Calculations on rock-salt silicon carbide with LAK (remark: doubtful: it includes the strain energy of another functional's geometry) yield an energy difference ΔE with respect to the R3m phase of 909.9 meV/atom.